Computed values

## monoclinic zirconium dioxide, Y_Zr–V_O, charge +1, on the O site with 3 Zr at 2.05 to 2.16 Å, atom: Y with 6 O at 2.16 to 2.31 Å, part of the defect
PBEsol ΔSCF on r²SCAN geometries results
remark: such values missed their lab check, which had only other elements
Y 3d XPS chemical shift vs. Y on the Zr site (q = -1): 0.76 eV

## alpha-aluminum oxide, N_O–Y_Al, charge +1, atom: Y with 9 O at 2.08 to 3.07 Å and 1 N at 2.19 Å, part of the defect
PBEsol ΔSCF on r²SCAN geometries results
remark: such values missed their lab check, which had only other elements
Y 3d XPS chemical shift vs. Y on the Al site (q = 0): 0.80 eV

## romarchite (stannous oxide), Y_Sn–H_i, charge 0, atom: Y with 1 H at 2.06 Å and 4 O at 2.22 to 2.23 Å, part of the defect
HSE06 ΔSCF on r²SCAN geometries results
remark: such values missed their lab check, which had only other elements
Y 3d XPS chemical shift vs. Y on the Sn site (q = +1): -0.87 eV